DFT results

Calculations on the (110) surface of HgZnSSe (P2221) (8.1 Å film) with HISS yield a calculated band gap of 2.56 eV.
With HISS, we obtain for the (100) surface of Cd5S3Te2 (Imm2) (8.6 Å film) a calculated band gap of 2.80 eV. In the lab, CdS0.6Te0.4 (alloy) shows an optical gap of 1.54 eV (film, direct allowed transition, Tauc plot).
Calculations on ordered Cs₀.₅Rb₀.₅S (Imm2) with optB88-vdW yield a calculated band gap of 1.61 eV.
Calculations on a 2D slab of Br₂Cd (P6₃mc) (1-layer) with r²SCAN+D3(BJ) yield a calculated band gap of 3.99 eV. Measurements on bulk Br2Cd (R-3m) find a band gap of 4.47 eV.
Calculations on the (001) face of N₂WY (Pnma) (thickness t = 10.4 Å) with HSE06 yield a calculated band gap of 0.00 eV.
With HSE06, we obtain for the (100) face of Ni₃Ta₂ (P4/nmm) (thickness t = 7.8 Å) a calculated band gap of 0.00 eV.
With HSE06, we obtain for the (110) surface of TiRuIrAl (F-43m) (8.5 Å film) a calculated band gap of 0.00 eV.
With r²SCAN+SOC, we obtain for AsCuO₄Pb (P-1) a calculated band gap of 2.03 eV.
Calculations on the (11-20) face of AsLa₂Pd₂Si (P-6m2) (thickness t = 4.3 Å) with r²SCAN+SOC yield a calculated band gap of 0.00 eV.
With r²SCAN+rVV10, we obtain for NbPdSi (P-62m) a calculated band gap of 0.00 eV.
With HSE06, we obtain for the (100) face of ClMnO₃Sr₂ (P4/nmm) (thickness t = 7.7 Å) a calculated band gap of 2.11 eV.
With HSE06, we obtain for the (100) face of Au₃In₂Pd (C2/m) (thickness t = 17.8 Å) a calculated band gap of 0.00 eV.